HSEsol predicts that Al₃AsSb₂ (Pmm2, orthorhombic) has an electron band mass of 0.21 m₀.
LDA predicts that the strontium cobalt oxide Sr₂CoO₃ (Immm, orthorhombic) (cell parameters taken from Ca₂CoO₃) has a DOS near E_F (about ±0.2 eV) of 0.588 states/eV per atom, a spin polarization around the Fermi energy of -77.46 % and a largest single-site spin moment (m_max) of 0.963 μB.
r²SCAN+D3(BJ)-ATM predicts that the lutetium aluminum oxide LuAl₃O₆ (R3, rhombohedral) has a highest Gamma-point phonon wavenumber of the calculated cell of 758.8 cm^-1.
HSE06 gives As₄In₅Sb (R3m, rhombohedral) (pressure: 2 GPa) a computed energy band gap of 0.00 eV.
r2SCAN predicts that ScBiSbInO6 (R3) has an electron band mass of 0.63 m₀.
HSE06 predicts that HgMg₃S₂Te₂ (R3m, rhombohedral) has a computed energy band gap of 1.04 eV.
MACE-MPA-0 (machine-learned potential) predicts that Y5AsSb4 (I4/mmm) has a G_Hill of 37.55 GPa, a Hill-averaged Young's modulus of 93.34 GPa, an elastic modulus C11 of 107.5 GPa, an elastic modulus C12 of 53.38 GPa, an elastic modulus C13 of 20.13 GPa and an elastic modulus C33 of 142.8 GPa.
HLE17 predicts that the sodium yttrium silver selenide NaY₂AgSe₄ (P2/m, monoclinic) has a computed smallest valence-to-conduction band gap at the same k-point of 2.558 eV.
PBEsol predicts that the yttrium osmium hydride YOsH₆ (R-3m, rhombohedral) has a formation energy from the elements of -0.21 eV/atom.
TPSS predicts that intermetallic YNiBi (P6₃/mmc, hexagonal) has an atomic volume of 22.0 Å^3/atom.
WC gives AsGa₂In₃Sb₄ (R3m, rhombohedral) (remark: doubtful: it includes the strain energy of another functional's geometry) a formation energy from the elements of -0.10 eV/atom.
PBEsol predicts that the magnesium silver boride MgAg₃B (P6₃/mmc, hexagonal) has an elastic modulus C33 of 144.4 GPa, an elastic modulus C44 of 62.16 GPa, a Hill-averaged Poisson ratio of 0.317, a longitudinal wave speed c_L in a polycrystal of 4.681 km/s, a v_t (polycrystal) of 2.423 km/s and a Debye temperature from elastic constants of 325.5 K.
PET-MAD-S 1.6 (machine-learned potential) gives Cu₄K₄SSe₃ (Imm2, orthorhombic) a formation energy from the elements of -0.84 eV/atom.
r2SCAN predicts that intermetallic Ca₂IrPt₃ (R-3m, rhombohedral) has a lowest optical phonon frequency at Γ (imaginary shown as negative) of 76.94 cm^-1.
r2SCAN predicts that the calcium niobium oxide CaNb₂O₆ (C2/m, monoclinic) (remark: doubtful) has a hole effective mass (harmonic mean over directions) of 1.494 m₀.
PET-MAD-S 1.6+D3(BJ) (machine-learned potential) gives Cl₆GeHg (R-3, rhombohedral) a formation energy from the elements of -0.85 eV/atom.
r2SCAN predicts that BGaP₂ (P3m1, trigonal) (uniaxial strain ε = -1% along [1-100]) has a cell length a of 3.482 angstrom, a unit cell dimension c of 5.925 angstrom, a density ρ of 3.779 g/cc, a mean distance to the closest neighbouring atom of 2.075 angstrom, a smallest first-neighbour distance of boron of 1.979 angstrom and a maximum distance from B to its first-shell neighbors of 2.116 angstrom.
MACE-MPA-0 (machine-learned potential) gives CGe₄ (R3m, rhombohedral) an elastic modulus C44 of 28.29 GPa, a Hill-averaged Poisson ratio of 0.343, an empirically estimated Vickers hardness of 4.531 GPa, a longitudinal wave speed c_L in a polycrystal of 4.775 km/s, a v_t (polycrystal) of 2.337 km/s and a Debye temperature from elastic constants of 296.6 K.
PET-OMat-S (machine-learned potential) gives AgCuMn2O4 (P-6m2) (remark: not the ground state) a lowest optical phonon frequency at Γ (imaginary shown as negative) of -325.9 cm^-1.
PET-OMat-S (machine-learned potential) gives Ge₂N₄Sn (Imma, orthorhombic) (+0.5% isotropic strain within the (010) plane) an atomic volume of 11.5 Å^3/atom.
PBEsol predicts that the yttrium scandium nitride YScN₂ (P3m1, trigonal) has a G_Hill of 138.8 GPa, a Hill-averaged Young's modulus of 334.1 GPa, an elastic modulus C11 of 367.4 GPa, an elastic modulus C12 of 98.24 GPa, an elastic modulus C13 of 94.17 GPa and an elastic modulus C33 of 382.4 GPa.
optB88-vdW predicts that intermetallic Pd₅AuIn₂ (I4/mmm, tetragonal) (remark: doubtful: the average over energy may be far from the value at the Fermi level itself, and can even change the other way) has a DOS near E_F (about ±0.2 eV) of 0.521 states/eV per atom.
EAM (force field) gives intermetallic Ta₃ZrW₂ (P4/mmm, tetragonal) (uniaxial strain ε = +2% along [001]) an energy difference ΔE with respect to the unstrained lattice of 2.528 meV atom⁻¹ and a σ_uniaxial (tensile > 0) of 2.209 GPa.
PBEsol predicts that Sr2HgO2Cl2 (C2/m) (+1% biaxial strain in the (001) plane, other dimensions held) has a lowest optical phonon frequency at Γ (imaginary shown as negative) of 37.49 cm^-1, an ε_∞ (isotropic average) of 3.570 and a zero-frequency electronic refractive index (directional average) of 1.889.
HISS predicts that intermetallic Rh₂FeGa (P4/mmm, tetragonal) has an atomic volume of 13.4 Å^3/atom.
LDA gives epsilon-Bi2O3 (Pccn) (-3% biaxial strain in the (100) plane) an energy difference ΔE with respect to the unstrained lattice of 9.418 meV atom⁻¹ and a ⟨σ_∥⟩ (tension positive) of -3.022 GPa.
r2SCAN predicts that GeSiSn₂ (Fmm2, orthorhombic) (-1.5% isotropic strain within the (100) plane) has a cell length a of 4.287 angstrom, a length of lattice vector b of 10.86 angstrom, a unit cell dimension c of 9.908 angstrom, a density ρ of 4.868 g/cc, a mean distance to the closest neighbouring atom of 2.535 angstrom and a smallest first-neighbour distance of silicon of 2.469 angstrom.
PBEsol gives CsO2Cl (C2/c) a computed energy band gap of 2.90 eV.
SevenNet-0+D3(BJ) (machine-learned potential) predicts that the potassium scandium fluoride KSc₂F₇ (Cmmm, orthorhombic) has a formation energy from the elements of -3.78 eV/atom.
PBEsol gives Cd₇S₆Se (R3m, rhombohedral) a computed energy band gap of 0.66 eV.
HSE06 gives intermetallic Sc₃MoRu₄ (P4/mmm, tetragonal) a computed energy band gap of 0.00 eV.
LAK predicts that NiCu2Zn (P4/mmm) has a DOS near E_F (about ±0.2 eV) of 0.266 states/eV per atom.